NbS2 (space group R-3m), at 1 GPa by LDA → volume 18.2 Å³/atom
Rb2Ag2SeTe (space group P-6m2), (10-10)-plane biaxial strain: -2% by vdW-DF3-opt2 → strain energy per atom 3.863 meV atom⁻¹, ⟨σ_∥⟩ (tension positive) -1.019 GPa
SnGe3O8 (space group R-3) by r²SCAN → maximum phonon frequency at Γ (simulation cell) 752.0 cm⁻¹
ZnCd2C3N6 (space group C2/m), at 16 GPa by HSE06+BSE → E_B of the lowest-lying direct exciton 0.433 eV, RI at 589 nm (incl. excitons) 2.168
K4SeSO6 (space group P3m1) by BLYP → average high-frequency dielectric constant 2.519, isotropically averaged refractive index n(λ → ∞) 1.587, birefringence (n_e − n_o) -0.046
Au3SF2 (space group Immm), +0.8% uniaxial strain along [100] by HSE06+D3(BJ) → lowest zone-center optical phonon frequency (negative if imaginary) -90.51 cm⁻¹
Zr2WSi2 (space group P4/mbm) by PET-OMat-S (machine-learned potential) → second-order elastic constant C44 128.3 GPa, VRH Poisson's ratio 0.217, polycrystalline longitudinal sound velocity 6.223 km/s, isotropic aggregate V_S 3.743 km/s, Debye characteristic temperature from elastic data 478.3 K
TiAlB4 (space group P6/mmm), superlattice with a 1 + 1 repeat by rSCAN → volume 8.5 Å³/atom
ZnIr2Sn2 (space group P-3m1) by PBEsol → bulk modulus K 159 GPa
K2VMnF6 (space group Fm-3m) by r²SCAN (remark: without LO-TO splitting) → maximum zone-center phonon frequency (no LO-TO splitting) 528 cm⁻¹
SrAl2O4 (space group C2), +1.5% (010) biaxial strain, out-of-plane dimension fixed by PBEsol → strain energy per atom 3.519 meV atom⁻¹, ⟨σ_∥⟩ (tension positive) 2.674 GPa
BaAl3 (space group Pmmm) by HSE06 (remark: doubtful: it includes the strain energy of another functional's geometry) → ΔH_f -0.07 eV per atom
Hg4SeTe3 (space group I-42m), fixed Cd4SeTe3 cell by PBEsol → lowest zone-center optical phonon frequency (negative if imaginary) 16.04 cm⁻¹
Cd2Zn4S3Se3 (space group P3m1), (10-10)-plane biaxial strain: +0.5% by DD-RSH-CAM → calculated band-gap energy 2.17 eV
CaO2 (space group Immm) by HISS → volume 12.6 Å³/atom
ScAlN2 (space group R-3m), at 2.5 GPa by PBE0 → volume 9.7 Å³/atom
B4P2AsSb (space group P-4m2) by PBEsol → isotropic aggregate V_S 5.207 km/s, Debye characteristic temperature from elastic data 716.1 K
Mg2AuRh (space group P4/mmm) by mBEEF → ΔH_f -0.70 eV per atom
Bi2Sb2S3Se3 (space group R3m) by rVV10 → calculated band-gap energy 0.30 eV
Zr5ScRu2Pt4 (space group I4mm) by rev-vdW-DF2 (remark: doubtful: it includes the strain energy of another functional's geometry) → ΔH_f -0.89 eV per atom
CaPt2GaSi (space group I4mm) by PBEsol → density of states within about 0.2 eV of the Fermi energy 0.500 states/eV per atom, direction-averaged Drude plasma frequency 4.571 eV, bare in-plane plasma frequency ω_p,ab 4.480 eV, intraband plasma frequency ω_p (E ∥ c) 4.746 eV, orientationally averaged ρλ figure of merit 14.15 10⁻¹⁶ Ω m², ab-plane ρ × λ 13.45 10⁻¹⁶ Ω m²
D022 NbPd3 (space group I4/mmm), (110)-plane biaxial strain: -1% by PBEsol (remark: without LO-TO splitting) → maximum zone-center phonon frequency (no LO-TO splitting) 225 cm⁻¹
IrAl5 (space group Pmmm), +2.4% (010) biaxial strain, out-of-plane dimension fixed by HISS (remark: without LO-TO splitting) → maximum zone-center phonon frequency (no LO-TO splitting) 399 cm⁻¹
Ta2NbRu (space group P4/mmm) by r²SCAN → volume 16.6 Å³/atom
TlVF6 (space group R-3m) by mBJ (remark: doubtful) → m_e* 8.75 m_0
LaMoN3 (space group Pmc21), uniaxial strain ∥ [010]: +1.6% by PBEsol (remark: doubtful) → average high-frequency dielectric constant 14.38, isotropically averaged refractive index n(λ → ∞) 3.792
RaAuSeF (space group P4/nmm) by PBEsol → lowest zone-center optical phonon frequency (negative if imaginary) -53.68 cm⁻¹
Li3Zn (space group P-6m2) by optB88-vdW → volume 16.6 Å³/atom
KSe8 (space group I4/mmm) by LDA → lowest zone-center optical phonon frequency (negative if imaginary) -27.80 cm⁻¹
GeSi3 (space group Cmcm), (001)-plane biaxial strain: -2.25% by r²SCAN0 → calculated E_g (direct) 1.536 eV
Sr2LaAl9 (space group R-3m) by PBEsol → volume 21.2 Å³/atom
K2Pb2S3 (space group C2/m) by PBEsol → volume 32.1 Å³/atom